Calculated properties

The band of the O-H stretch of OH bonded to Hf and Si (one mode per cell) at the reacting site after the step O-H* + Hf(OEt)4 → O-Hf(OEt)3* + EtOH on hydroxylated α-cristobalite SiO2(101) (single silanols, 4.9 OH/nm²) (cell area 1.6 nm²) was studied in GGA-PBEsol (remark: not checked against measurements; the product may have lower forms), where its IR intensity per cell with the field normal to the surface equals 75 km/mol.